Simulation summary

Q: What does GFN1-xTB (tight binding) give for ZnAg₂I₄ in P-42m?
A: The volume per atom is 37.2 Å³/atom.

Q: What does hybrid DFT (HSE06) give for MoWTiTa in F-43m?
A: The mean density of states in a window of roughly ±0.2 eV centred on EF is 1.019 states/eV per atom and the ⟨vF⟩ is 6.055 10⁵ m/s.

Task: estimate the RS-DDH result for ordered Sc₀.₆Ga₀.₂Al₀.₂N in I4mm (same cell size and shape as Sc₃InAlN₅).
Answer: calculated Eg 1.35 eV

Task: estimate the DFT (LDA) result for Sn₈AgIn in C222.
Answer: mean density of states in a window of roughly ±0.2 eV centred on EF 0.491 states/eV per atom

Task: estimate the r²SCAN+rVV10 result for TaCoO₃ in R-3.
Answer: E_f -2.22 eV per atom

Q: What does DFT-PBEsol give for ZnBaGeSi₂ in I-4m2?
A: The ρ × λ parallel to the c axis is 73.87 10⁻¹⁶ Ω m².

Task: estimate the DFT (r2SCAN) result for GaNiPtZr in P-6m2.
Answer: mean density of states in a window of roughly ±0.2 eV centred on EF 0.545 states/eV per atom

Q: What does DFT (r2SCAN) give for ordered CdS₀.₂Te₀.₈ in I-4?
A: The minimum optical phonon frequency ω_min at the Γ point (imaginary modes negative) is 41.31 cm⁻¹.

Q: What does hybrid DFT (HSE06) give for ordered Hf₀.₅Ti₁.₅GaN in P3m1 (same cell size and shape as HfV₃Ga₂N₂)?
A: The calculated Eg is 0.00 eV.

Q: What does r²SCAN+rVV10 give for NiCu2Sn2 in P-6m2?
A: The volume per atom is 16.0 Å³/atom.

Task: estimate the DFT (r2SCAN) result for Al₃B₃As₄Sb₂ in P3m1 (under biaxial strain of -0.75% in the (0001) plane).
Answer: strain along the (0001) plane normal 0.285 %

Task: estimate the DFT-PBEsol result for NiTiSi₄ in P4/mmm (under biaxial strain of +0.8% in the (100) plane).
Answer: electron-phonon coupling strength λ 0.258 and conduction-electron mean free path at room temperature 10.84 nm

Task: estimate the hybrid DFT (HSE06) result for SnPb in R-3m.
Answer: volume per atom 38.5 Å³/atom

Q: What does DFT-PBEsol give for HfNiSi2 in P4/nmm?
A: The volume per atom is 14.5 Å³/atom.

Q: What does DFT-PBEsol give for Ga₄NPAs₂ in Amm2?
A: The E_f is -0.20 eV per atom.

Task: estimate the hybrid DFT (HSE06) result for ZnCu₂GeTe₃S in Cm (under uniaxial strain of +3.6% in the [010] direction, other dimensions fixed).
Answer: calculated Eg 0.49 eV

Q: What does DFT (r2SCAN) give for K₂SICl₃Br₂ in Fmm2 (remark: doubtful)?
A: The hole effective mass mh* harmonically averaged over directions is 0.995 m_0.

Task: estimate the AM05 result for Ca₂Sr₆N₄Se in R3m.
Answer: calculated Eg 0.41 eV

Task: estimate the DFT (r2SCAN) result for Al₂InP₂As in I-4m2 (under biaxial strain of -1.5% in the (110) plane).
Answer: calculated direct band gap 2.004 eV

Q: What does EAM (force field) give for Fe₄TiMg in F-43m?
A: The minimum optical phonon frequency ω_min at the Γ point (imaginary modes negative) is 137.6 cm⁻¹.

Task: estimate the DFT-PBEsol result for Mo₅ZrC₆ in P4/mmm.
Answer: mass density 8.455 g cm⁻³, ⟨dNN⟩ 2.162 Å, cell length a 3.104 Å, c 13.11 Å and mean distance between the molybdenum site and the 6 closest atoms 2.186 Å

Q: What does HLE16 give for Sr2AgAs in Fm-3m?
A: The effective mass of electrons is 0.20 m_0.

Task: estimate the DFT-PBEsol result for GaZr₆Si in Pm-3 (remark: doubtful).
Answer: electron-phonon coupling strength λ 0.971 and conduction-electron mean free path at room temperature 1.298 nm

Q: What does DFT-PBEsol give for ordered Sr₁.₅Ca₀.₅Mg in P4/mmm (same cell size and shape as Ba₃CaMg₂)?
A: The calculated Eg is 0.00 eV.